DFT results

- gas-phase reaction W(NMe2)6 → W(NMe2)5 + NMe2: ωB97M(2)//PBE0-D3(BJ) (remark: not checked against measurements) DH_298 (bond dissociation enthalpy) 262.0 kJ mol⁻¹
- gas-phase reaction AlEt3(NH3) → AlEt3 + NH3: CCSD(T)//PBE0-D3(BJ) DH_298 (bond dissociation enthalpy) 100.1 kJ mol⁻¹
- the gas-phase reaction Lu(NMe2)3 → Lu(NMe2)2 + NMe2: PBE0-D3(BJ) (remark: not checked against measurements) DH_298 (bond dissociation enthalpy) 318.2 kJ mol⁻¹, reaction entropy at 298 K and 1 bar 186 J/(mol K)
- gas-phase reaction HfI(NMe2)3 → Hf(NMe2)3 + I: CCSD(T)//PBE0-D3(BJ) (remark: not checked against measurements) DH_298 (bond dissociation enthalpy) 410.4 kJ mol⁻¹
- gas-phase reaction SnMe3(OtBu) → SnMe3 + OtBu: ωB97M(2)//PBE0-D3(BJ) (remark: not checked against measurements) DH_298 (bond dissociation enthalpy) 356.8 kJ mol⁻¹
- gas-phase reaction Cr(CO)5(thf) → Cr(CO)4(thf) + CO, thf: tetrahydrofuran: ωB97M(2)//PBE0-D3(BJ) (remark: this method missed its lab check) DH_298 (bond dissociation enthalpy) 136.8 kJ mol⁻¹
- the gas-phase reaction SiH3I → SiH3 + I: ωB97M-V//PBE0-D3(BJ) DH_298 (bond dissociation enthalpy) 300.9 kJ mol⁻¹, free energy change ΔG for the reaction at 298 K, 1 bar 263 kJ mol⁻¹, free energy change ΔG for the reaction at 500 K, 1 bar 237 kJ mol⁻¹, free energy change ΔG for the reaction at 700 K, 1 bar 212 kJ mol⁻¹
- gas-phase reaction Al(OAc)3 → Al(OAc)2 + OAc: PBE0-D3(BJ) (remark: not checked against measurements) DH_298 (bond dissociation enthalpy) 553.9 kJ mol⁻¹, reaction entropy at 298 K and 1 bar 204 J/(mol K)